First-principles data

Compound; Space group; Case; Theory; Volume [Å³/atom]
HfPtSe4; P2/m; +0.5% strain applied along the [001] axis; MACE-MPA-0+D3(BJ) (machine-learned potential); 22.8